When the (010) surface of Ba4GeSiS8 in Pmc21 (ending in Ba over 2 S, from the bulk band edges) is calculated with r²SCAN+rVV10, the ionization potential (IP) is 4.82 eV.